{"formula": "CoPdNi₂", "sg": "P-6m2", "case": "(11-20) face, film thickness 7.7 Å", "xc": "BEEF-vdW", "work function φ [eV]": 4.79}
{"formula": "IrRh2CoAl4", "sg": "R-3m", "case": "(11-20) surface, 6.2 Å film", "xc": "r2SCAN+rVV10", "work function φ [eV]": 5.01}
{"formula": "PaO₂", "sg": "Fm-3m", "case": "(111) face, film thickness 12.5 Å", "xc": "r2SCAN", "work function φ [eV]": 2.49}
{"formula": "MnAsSe", "case": "(001) film, about 8 Å thick (on the ordered crystal's own axes), with P for the outermost As", "xc": "HSE06", "remark": "doubtful", "work function φ [eV]": 4.82}
{"formula": "Zr₄ZnIn", "sg": "C2/m", "case": "(110) face, film thickness 14.5 Å", "xc": "HISS", "work function φ [eV]": 3.77}
{"formula": "MnFe₂Co₃", "sg": "Cmmm", "case": "(010) face, film thickness 12.0 Å", "xc": "PBEsol", "work function φ [eV]": 5.01}
{"formula": "Y₃AlSe₂", "sg": "Immm", "case": "(001) face, film thickness 6.3 Å", "xc": "BLYP", "work function φ [eV]": 2.84}
{"formula": "Au₃Ag₄", "case": "(001)-oriented film, about 12 Å thick, with mercury in place of the outermost silver", "xc": "TM", "work function φ [eV]": 4.41}
{"formula": "MnNi₃", "sg": "I4/mmm", "case": "(100) face, film thickness 7.0 Å", "xc": "r2SCAN", "work function φ [eV]": 4.46}
{"formula": "Nb4VIr5", "sg": "P4/mmm", "case": "(110) surface, 6.0 Å film", "xc": "PBEsol", "work function φ [eV]": 4.69}
{"formula": "MgSc₅Ni₄", "sg": "P4/mmm", "case": "(110) face, film thickness 8.9 Å", "xc": "SG4", "work function φ [eV]": 3.37}
{"formula": "NbRu₂NiAl₂", "sg": "Amm2", "case": "(010) face, film thickness 4.2 Å", "xc": "vdW-DF3-opt1", "work function φ [eV]": 4.78}
{"formula": "NiSiP2", "sg": "P3m1", "case": "(11-20) surface, 8.6 Å film", "xc": "HSE06", "work function φ [eV]": 5.20}
{"formula": "ScTiO", "sg": "P4/nmm", "case": "(110) surface, 6.6 Å film", "xc": "LDA", "work function φ [eV]": 2.75}
{"formula": "YPt₂Sn", "sg": "P6₃/mmc", "case": "(10-10) face, film thickness 11.7 Å", "xc": "PBEsol", "work function φ [eV]": 3.87}
{"formula": "InBi₃Te₄", "sg": "I4/mmm", "case": "(100) face, film thickness 16.0 Å", "xc": "HSE06", "work function φ [eV]": 3.89}
{"formula": "LaCoPO", "sg": "P4/nmm", "case": "(100) face, film thickness 7.8 Å", "xc": "vdW-DF-C09", "work function φ [eV]": 3.48}
{"formula": "La₅GaSe₄", "sg": "I4/m", "case": "(100) face, film thickness 19.2 Å", "xc": "r2SCAN", "work function φ [eV]": 2.48}
{"formula": "AuSn2Sb", "sg": "R-3m", "case": "(10-10) surface, 6.1 Å film", "xc": "HSE06", "work function φ [eV]": 4.27}
{"formula": "WMoIrAg", "sg": "Pmma", "case": "(100) face, film thickness 8.9 Å", "xc": "HSE06", "work function φ [eV]": 4.85}
{"formula": "LaIrZn", "sg": "Pnma", "case": "(001) face, film thickness 12.3 Å", "xc": "HSE06", "work function φ [eV]": 2.42}
{"formula": "Ta₂CrS₆", "sg": "C2/m", "case": "isolated sheet, 1L", "xc": "HSE06+D3(BJ)", "work function φ [eV]": 5.27}
{"formula": "ScHf2N3", "sg": "P-3m1", "case": "(10-10) surface, 11.0 Å film", "xc": "HSE06", "work function φ [eV]": 4.23}
{"formula": "TaSnSSe₃", "case": "isolated sheet", "xc": "HSE06", "remark": "doubtful", "work function φ [eV]": 5.26}
{"formula": "NbGeTe4", "sg": "Cmc21", "case": "sheet, 2 layers", "xc": "r2SCAN+D3(BJ)", "work function φ [eV]": 4.59}
{"formula": "Sc₅GeS₄", "case": "(110)-oriented film, ~12 Å slab cut parallel to {210} of the cubic parent structure, with In occupying the outermost Sc sites", "xc": "optB88-vdW", "work function φ [eV]": 4.55}
{"formula": "TiTa2NbC4", "sg": "I-4m2", "case": "(100) surface, 8.8 Å film", "xc": "PBEsol", "work function φ [eV]": 3.65}
{"formula": "Sr2PdGa3", "sg": "P-6m2", "case": "(11-20) surface, 6.5 Å film", "xc": "PBEsol", "work function φ [eV]": 3.57}
{"formula": "TiPt₈", "case": "(100)-oriented film, about 8 Å thick, with nickel in place of the outermost platinum", "xc": "r2SCAN", "remark": "doubtful", "work function φ [eV]": 4.42}
{"formula": "YScSb₂", "case": "(001)-oriented film, thickness ≈ 8 Å, indexed as {110} in the underlying cubic cell", "xc": "HSE06", "remark": "doubtful: this k-mesh is coarse for a metal", "work function φ [eV]": 3.95}
{"formula": "Sr4ZnIn3", "sg": "P4/mmm", "case": "(110) surface, 13.9 Å film", "xc": "SOGGA", "work function φ [eV]": 2.96}
{"formula": "tetragonal MoB", "case": "(100) face, film thickness 6.2 Å", "xc": "HSE06", "work function φ [eV]": 4.29}